DFT results

crystal & symmetry & functional & result \\
\hline
monoclinic HoP$_5$O$_{14}$ & No. 15 & r²SCAN & E(VB) − E(VB−1) 0.00 eV \\
Zr2Ni2AlBi & I-42d & r²SCAN & E(VB) − E(VB−1) 0.00 eV \\
C5H6N4 & P-1 & r²SCAN+rVV10 & conduction-band density-of-states effective mass 3.0 m0; effective conduction band density of states (300 K) 1.3e+20 per cm³; energy of the next conduction band above the lowest one 0.07 eV; hole effective mass 7.4 m0; valence band DOS mass 10 m0; N$_v$ at 300 K 8.1e+20 per cm³ \\
cubic AlTl$_2$KF$_6$ & No. 225 & r²SCAN+SOC & SOC-induced valence-band spin splitting 0.00 meV; valence-band linear Rashba/Dresselhaus spin-splitting coefficient 0.00 eV Å; spin-splitting energy ΔE (CB) 0.00 meV; linear spin-splitting coefficient of the conduction band 0.00 eV Å \\
GaW4S8 & F-43m & r²SCAN & reflectance at 450 nm 41 %; reflectance at 550 nm 38 %; reflectance at 633 nm 33 %; reflectance at 650 nm 32 % \\
orthorhombic AuIr$_5$Y$_6$ & No. 71 & r²SCAN & interband part of Im ε(ω) at a photon energy of 3 eV 8.5; interband part of Im ε(ω) at a photon energy of 5 eV 11 \\
tetragonal Au$_4$Ag$_4$Cu & No. 139 & r²SCAN & interband part of Im ε(ω) at a photon energy of 0.5 eV 58; interband part of Im ε(ω) at a photon energy of 0.75 eV 33; interband part of Im ε(ω) at a photon energy of 1 eV 12; interband part of Im ε(ω) at a photon energy of 1.25 eV 5.6; interband part of Im ε(ω) at a photon energy of 1.5 eV 3.2; interband part of Im ε(ω) at a photon energy of 2 eV 1.9 \\
hexagonal Ga$_3$PtMg$_2$ & No. 194 & r²SCAN & interband part of Im ε(ω) at a photon energy of 0.5 eV 46; interband part of Im ε(ω) at a photon energy of 0.75 eV 23; interband part of Im ε(ω) at a photon energy of 1 eV 18; interband part of Im ε(ω) at a photon energy of 1.25 eV 31; interband part of Im ε(ω) at a photon energy of 1.5 eV 40; interband part of Im ε(ω) at a photon energy of 2 eV 38 \\